DFT results

- BaAg<sub>2</sub>SbCl<sub>8</sub> in P-1, triclinic: r2SCAN+rVV10 Drude plasma frequency 1.26 eV, rms Fermi velocity ⟨v_F²⟩^(1/2) 2.47 ×10⁵ m/s, λ × ρ<sub>0</sub> 80.2 ×10⁻¹⁶ Ω m², lowest plasma frequency ω<sub>p</sub> 0.28 eV, largest principal value of ω<sub>p</sub> 1.88 eV, ρλ product along the best axis 39.4 ×10⁻¹⁶ Ω m²
- ScTiZnGa in F-43m, cubic: DFT (r2SCAN) NN Sc–Ga separation 2.81 angstrom, NN Ti–Zn separation 2.81 angstrom
- CuInP2Se6 in P-31c: r2SCAN+rVV10 shifted to the HSE06 gap RI at 589 nm (polarization ⊥ c) 3.64, refractive index at 589 nm for light polarized along c 2.89
- FeMoF<sub>5</sub> in C2/c, monoclinic: r2SCAN+U 300 K effective density of valence-band states N<sub>V</sub> 8.6e+20 cm^-3, ΔE to next VB (same spin) 0.00 eV, absolute energy difference between the majority- and minority-spin VBMs 1.96 eV
- Mn<sub>3</sub>V(PO<sub>4</sub>)<sub>4</sub> in Pm, monoclinic: r2SCAN+U shifted to the HSE06 gap long-wavelength limit of the optical refractive index n<sub>∞</sub> 1.92, high-frequency dielectric constant 3.70, RI at 589 nm 2.29, long-wavelength birefringence 0.090, birefringence at 589 nm 0.525, direct absorption onset at α = 1 μm⁻¹ 2.00 eV
- Sb<sub>2</sub>Se in P2/m, monoclinic: r2SCAN+rVV10 lightness in the CIE L*a*b* color space 89, CIELAB red-green coordinate a* -1, colour coordinate b* -2, CIE 1976 a,b chroma 3
- metavariscite-type InPO<sub>4</sub>·2H<sub>2</sub>O: DFT (r2SCAN) mean In Bader volume 11.5 Å³, mean H Bader volume 1.6 Å³, mean P Bader volume 2.8 Å³, mean O Bader volume 16.4 Å³
- VGa<sub>2</sub>Al in I-4m2, tetragonal: DFT (r2SCAN) Drude plasma frequency 1.44 eV, rms Fermi velocity ⟨v_F²⟩^(1/2) 2.64 ×10⁵ m/s, λ × ρ<sub>0</sub> 75.2 ×10⁻¹⁶ Ω m², lowest plasma frequency ω<sub>p</sub> 1.30 eV, largest principal value of ω<sub>p</sub> 1.50 eV, ρλ product along the best axis 73.4 ×10⁻¹⁶ Ω m²